First-principles data

lone Fe adatom at a step of Cu(100) whose edge runs along a close-packed row; transition-state theory on PBEsol with r2SCAN+rVV10's prefactor (remark: the same calculation in r2SCAN+rVV10 missed its lab check on barriers); rate per path of descending the step by a hop (25 °C): 8.9e-07 s⁻¹; rate per path of descending the step by a hop (100 °C): 0.0052 s⁻¹; rate per path of descending the step by a hop (250 °C): 100 s⁻¹; rate per path of descending the step by a hop (400 °C): 24000 s⁻¹